one H2 molecule on free-standing graphene with a divacancy (at the transition state for permeation) was studied in r2SCAN+rVV10 (remark: the molecule can also react with the sheet), where its guest-induced pore widening (mean lateral shift of the nearest atoms away from the guest) equals 0.03 Å, its maximum atomic displacement Δr_max within the membrane equals 0.11 Å, its sheet deformation energy equals 0.56 eV and its net magnetic moment equals 0.00 μB.
Within B2GP-PLYP-D3(BJ)//ωB97X-D3(BJ), the gas-phase dissociation SiPhCl3 → SiPhCl2 + Cl (remark: not checked against measurements) is found to have a bond strength (BDE, 0 K) of 4.68 eV.
Within DFT (r2SCAN), Co_Ru at the ISF on the (111) plane in elemental ruthenium [Fm-3m] is found to have a net atomic charge of Co from Bader analysis, site nearest the fault plane of 0.19 e, a nearest-neighbour distance of Co at the site closest to the fault plane of 2.602 Å, a net atomic charge of Co from Bader analysis, far from the fault of 0.22 e, a Co nearest-neighbour distance far from the fault plane of 2.664 Å and a defect relaxation volume away from the fault, in the bulk-like region of -2.2 Å^3.
The band of the rock of CH3 bonded to Si (the 2nd highest in wavenumber of 3 such; 2 modes per cell) at the reacting site after the step Si-H* + SiMe3(NMe2) → Si-SiMe3* + HNMe2 on (0001)-oriented SiC (4H polytype) with one hydrogen atom bonded to each uppermost silicon atom (cell covering 1.0 square nanometres) was studied in DFT (PBEsol) (remark: not checked against measurements; the product may have lower forms), where its IR intensity per cell from the dynamic dipole normal to the surface equals 0.0 km/mol.
Within B2GP-PLYP-D3(BJ)//ωB97X-D3(BJ), gaseous TiEtCl (name: chloro(ethyl)titanium) (remark: the singlet is spin-contaminated, so the true gap is probably about twice this) is found to have a ΔE_elec(singlet − triplet) of 0.40 eV.
The O_i-N_i complex in elemental silicon-I (charge 0, spin 1/2, about Cs symmetry, nucleus: Si with 4 Si at 2.37 to 2.43 Å, 3.3 Å from the atom with the most spin) was studied in r2SCAN on HSE06 geometries (remark: this charge is never the stable one), where its integrated spin magnetization in the atom's Voronoi volume equals 0.038 electrons.
HF on P-dimer-terminated InP(100)-(2×2) with an H coverage of one per dimer (molecular adsorption, coverage 0.72 nm⁻²) was studied in r2SCAN+rVV10, where its net charge of the adsorbed species by Bader partitioning equals -0.07 e and its ΔE_vac on adsorption equals 0.02 eV.
Mg_In with added H near the a-HfO2/a-In3GaZn2O8 interface (a-In3GaZn2O8 side of interface 1, d = 3.2 Å) was studied in hybrid DFT (HSE06) (remark: one site in one model), where its net spin magnetic moment in charge state 0 equals 0.00 μB.